Compound  Space group  Theory  Average volume per atom [Å³ per atom]
tetragonal LaTi$_2$TaO$_8$  I-4m2  PBEsol  13.0